{"compound": "CH₃N* → CH₂N* + H* on the Si-terminated tetragonal WSi₂(112) surface", "method": "optB88-vdW//rev-vdW-DF2", "remark": "the same calculation in rev-vdW-DF2 missed its lab check; the surface itself rearranges", "energy barrier for the surface reaction from the adsorbed initial state [eV]": 1.42}
{"compound": "the reaction CH3CC* → CH2CC* + H* on Ru(10-15)", "method": "rev-vdW-DF2", "remark": "this method missed its lab check", "energy barrier for the surface reaction from the adsorbed initial state [eV]": 0.39}
{"compound": "dissociation of adsorbed (CH₃)₃CN into adsorbed CH₃C(CH₂)(CH₃)N and H on Mo/N-terminated β-Mo₂N(001)", "method": "r2SCAN+rVV10//rev-vdW-DF2", "remark": "the same calculation in rev-vdW-DF2 missed its lab check", "energy barrier for the surface reaction from the adsorbed initial state [eV]": 0.85}
{"compound": "the reaction Al(N(CH3)2)2* → Al(N(CH3)2)* + N(CH3)2* on Al-terminated θ-CuAl2(001)", "method": "rev-vdW-DF2", "remark": "this method missed its lab check; the surface itself rearranges", "energy barrier for the surface reaction from the adsorbed initial state [eV]": 0.76}
{"compound": "*CH₃C(CH₂)CH₃ → *CH₃C(CH₂)CH₂ + *H on the Al/Sc-terminated Al₃Sc(111) facet", "method": "rev-vdW-DF2", "remark": "this method missed its lab check", "energy barrier for the surface reaction from the adsorbed initial state [eV]": 0.50, "transition-state energy relative to the gas-phase reactant [eV]": -0.13}
{"compound": "reaction Ti(CH3CH(CH3)O)* → Ti* + CH3CH(CH3)O* on Al-terminated γ-TiAl(110)", "method": "r2SCAN+rVV10//rev-vdW-DF2", "remark": "the same calculation in rev-vdW-DF2 missed its lab check; the energy of spin polarization is rev-vdW-DF2's; the slab's lower magnetic state isn't used", "energy barrier for the surface reaction from the adsorbed initial state [eV]": 1.18}
{"compound": "CH₃NH* → CH₃N* + H* on the Si-terminated tetragonal MoSi₂(112) surface", "method": "optB88-vdW//rev-vdW-DF2", "remark": "the same calculation in rev-vdW-DF2 missed its lab check", "energy barrier for the surface reaction from the adsorbed initial state [eV]": 1.64}
{"compound": "the reaction C2H5* → CH3* + CH2* on Si-terminated PtSi(011) (axes b < a < c)", "method": "optB88-vdW//rev-vdW-DF2", "remark": "the same calculation in rev-vdW-DF2 missed its lab check", "energy barrier for the surface reaction from the adsorbed initial state [eV]": 2.63}
{"compound": "the reaction NBN* → BN* + N* on Rh(211)", "method": "RPBE//rev-vdW-DF2", "remark": "the barrier may be too low, as DFT didn't follow the whole path", "energy barrier for the surface reaction from the adsorbed initial state [eV]": 0.57}
{"compound": "reaction Ni(acac)2* → Ni(CH3C(O)CC(CH3)O)(acac)* + H* on Al/Ni-terminated NiAl(110) precovered with 1.2 acac per nm²", "system": "1.64 nm² cell, acac: acetylacetonate", "method": "r2SCAN+rVV10//rev-vdW-DF2", "remark": "the same calculation in rev-vdW-DF2 missed its lab check on clean surfaces' barriers", "energy barrier for the surface reaction from the adsorbed initial state [eV]": 2.00, "change in transition-state energy from the clean surface, with both energies relative to the gas [eV]": -0.18}
{"compound": "*AlBrI₂ → *AlBrI + *I on Al₃Ta(110) (Al-terminated)", "method": "RPBE//rev-vdW-DF2", "energy barrier for the surface reaction from the adsorbed initial state [eV]": 0.27, "transition-state energy relative to the gas-phase reactant [eV]": -1.30}
{"compound": "SiHCH₃* ⟶ SiCH₃* + H* dissociation on the mixed Ru/Si-terminated (110) facet of RuSi (CsCl type)", "method": "r2SCAN+rVV10//rev-vdW-DF2", "remark": "the same calculation in rev-vdW-DF2 missed its lab check", "energy barrier for the surface reaction from the adsorbed initial state [eV]": 0.45}